Computed values

| Compound | Case | Method | Remark | Result |
|---|---|---|---|---|
| gaseous SnFCl | name: chlorofluorotin | ωB97M-V//ωB97X-D3(BJ) | - | Cl 3p share of the orbital emptied by vertical ionization 36 %; Sn 5s share of the orbital emptied by vertical ionization 33 %; Sn 5p share of the orbital emptied by vertical ionization 17 %; F 2p share of the orbital emptied by vertical ionization 12 %; root-mean-square radius of the orbital emptied by vertical ionization 2.0 Å |
| gaseous MoO2Cl2(NMe3) | name: dichlorodioxo(trimethylamine)molybdenum | ωB97M-V//ωB97X-D3(BJ) | - | Cl 3p share of the orbital emptied by vertical ionization 95 %; root-mean-square radius of the orbital emptied by vertical ionization 2.1 Å |
| gaseous SnEtCl3 | name: trichloro(ethyl)tin | ωB97M-V//ωB97X-D3(BJ) | - | Cl 3p share of the orbital emptied by vertical ionization 40 %; C 2p share of the orbital emptied by vertical ionization 40 %; H 1s share of the orbital emptied by vertical ionization 9 %; Sn 5p share of the orbital emptied by vertical ionization 5 %; root-mean-square radius of the orbital emptied by vertical ionization 2.3 Å |
| gaseous SeCl4 | name: selenium tetrachloride | ωB97M-V//ωB97X-D3(BJ) | - | Cl 3p share of the orbital emptied by vertical ionization 84 %; Se 4s share of the orbital emptied by vertical ionization 8 %; Se 4p share of the orbital emptied by vertical ionization 7 %; root-mean-square radius of the orbital emptied by vertical ionization 2.4 Å |
| gaseous AsOCl2 | name: dichlorooxoarsenic | ωB97M-V//ωB97X-D3(BJ) | spin-contaminated | Cl 3p share of the orbital emptied by vertical ionization 43 %; As 4p share of the orbital emptied by vertical ionization 23 %; As 4s share of the orbital emptied by vertical ionization 19 %; O 2p share of the orbital emptied by vertical ionization 13 %; root-mean-square radius of the orbital emptied by vertical ionization 1.9 Å |
| gaseous SiCl3(OH) | name: trichloro(hydroxy)silane | ωB97M-V//ωB97X-D3(BJ) | - | Cl 3p share of the orbital emptied by vertical ionization 100 %; root-mean-square radius of the orbital emptied by vertical ionization 2.2 Å |
| gaseous BCl3(PMe3) | name: trichloro(trimethylphosphine)boron | ωB97M-V//ωB97X-D3(BJ) | - | Cl 3p share of the orbital emptied by vertical ionization 62 %; P 3p share of the orbital emptied by vertical ionization 21 %; C 2p share of the orbital emptied by vertical ionization 5 %; root-mean-square radius of the orbital emptied by vertical ionization 2.2 Å |
| gaseous BCl3(AsH3) | name: (arsine)trichloroboron | ωB97M-V//ωB97X-D3(BJ) | - | Cl 3p share of the orbital emptied by vertical ionization 63 %; As 4p share of the orbital emptied by vertical ionization 24 %; As 4s share of the orbital emptied by vertical ionization 6 %; H 1s share of the orbital emptied by vertical ionization 5 %; root-mean-square radius of the orbital emptied by vertical ionization 2.2 Å |
| gaseous Ga(SiMe3)Cl2 | name: dichloro(trimethylsilyl)gallium | ωB97M-V//ωB97X-D3(BJ) | - | Cl 3p share of the orbital emptied by vertical ionization 36 %; Si 3p share of the orbital emptied by vertical ionization 26 %; Ga 4s share of the orbital emptied by vertical ionization 10 %; C 2p share of the orbital emptied by vertical ionization 10 %; Ga 4p share of the orbital emptied by vertical ionization 7 %; H 1s share of the orbital emptied by vertical ionization 6 % |
| gaseous Ga(SiCl3)Cl2 | name: dichloro(trichlorosilyl)gallium | ωB97M-V//ωB97X-D3(BJ) | - | Cl 3p share of the orbital emptied by vertical ionization 67 %; Si 3p share of the orbital emptied by vertical ionization 11 %; Ga 4s share of the orbital emptied by vertical ionization 6 %; Ga 4p share of the orbital emptied by vertical ionization 6 %; Si 3s share of the orbital emptied by vertical ionization 5 %; share of the orbital emptied by vertical ionization that lies outside the free atoms' occupied shells 6 % |
| gaseous CuCl(PH3) | name: chloro(phosphine)copper | ωB97M-V//ωB97X-D3(BJ) | - | Cl 3p share of the orbital emptied by vertical ionization 66 %; Cu 3d share of the orbital emptied by vertical ionization 31 %; root-mean-square radius of the orbital emptied by vertical ionization 1.5 Å |
| gaseous GeCl2(NH2) | name: amidodichlorogermanium | ωB97M-V//ωB97X-D3(BJ) | - | Cl 3p share of the orbital emptied by vertical ionization 28 %; Ge 4p share of the orbital emptied by vertical ionization 24 %; Ge 4s share of the orbital emptied by vertical ionization 24 %; N 2p share of the orbital emptied by vertical ionization 20 %; share of the orbital emptied by vertical ionization that lies outside the free atoms' occupied shells 4 %; root-mean-square radius of the orbital emptied by vertical ionization 1.9 Å |